Computed values

At the WC level, VTa2C (#194) shows an average DOS within approximately ±0.2 eV of the Fermi level of 1.077 states/eV per atom.
According to r2SCAN, AlGaNP (#160) (biaxial ε∥ = +0.5%, (0001) plane) (remark: without LO-TO splitting) has a highest optical phonon frequency at Γ of 684 cm⁻¹.
According to MACE-MPA-0 (machine-learned potential), CuAg4 (#69) has a volume per atom of 16.8 Å^3/atom.
At the optB88-vdW level, ZrW2S2Se4 (P-3m1) shows a volume per atom of 21.7 Å^3/atom.
According to HSE12, ZnRu3V2 (#123) ([001] axis strained uniaxially by -1.6%) has a volume per atom of 13.1 Å^3/atom.
At the HSE12s level, AlCuAg2 (#44) (in the Ag2CuIn lattice) shows an average DOS within approximately ±0.2 eV of the Fermi level of 0.271 states/eV per atom and a ⟨vF⟩ of 13.04 10⁵ m/s.
At the r2SCAN level, MgHfB4 (#191) (periodic 2/2 multilayer) shows an average DOS within approximately ±0.4 eV of the Fermi level of 0.133 states/eV per atom.
According to N12, Ga2RaH6 (#160) (remark: doubtful: it includes the strain energy of another functional's geometry) has a formation energy from the elements of 0.03 eV per atom.
At the PBEsol level, Sc3CPb (#221) (in the Sc3BPb lattice) shows a mean NN distance of 2.507 angstrom and a mean distance d_avg of the 6 nearest atoms from the C site of 2.315 angstrom.
According to MACE-MPA-0 (machine-learned potential), Cu4Pd (#87) ([001] axis strained uniaxially by +0.75%) has a lowest optical phonon frequency at Γ (imaginary shown as negative) of 130.0 cm⁻¹.
According to LDA, Cd2SeTe (I-42d) has a volume per atom of 30.0 Å^3/atom.
According to r2SCAN, wurtzite MgTe (#186) (biaxial ε∥ = -1.5%, (0001) plane) has a strain energy of 3.255 meV atom⁻¹ and a half-trace of the in-plane stress tensor (compression negative) of -1.044 GPa.
At the HISS level, MoWV2Si4 (#25) (remark: doubtful: it relaxed to a cell whose proportions differ from the given one's by over 8%) shows a volume per atom of 13.7 Å^3/atom.
According to PET-OMAD-S (machine-learned potential), galena (PbS) (biaxial ε∥ = +2%, (111) plane) has a strain energy of 3.678 meV atom⁻¹ and a half-trace of the in-plane stress tensor (compression negative) of 1.147 GPa.
At the SevenNet-l3i5 (machine-learned potential) level, Bi2MgSrCs2 (#115) shows a volume per atom of 44.9 Å^3/atom.
According to SevenNet-0 (machine-learned potential), Ag2CuLu3O6 (#12) has a Voigt–Reuss–Hill shear modulus of 29.28 GPa, a Hill-averaged Young's modulus of 80.97 GPa, a max. Γ phonon freq. (computed cell) of 637.8 cm⁻¹, an E_mix (ref. LuCuO2 and LuAgO2, both R-3m) of 14.48 meV atom⁻¹, a Poisson's ratio (Voigt–Reuss–Hill average) of 0.382 and an isotropic aggregate VP of 4.369 km s⁻¹.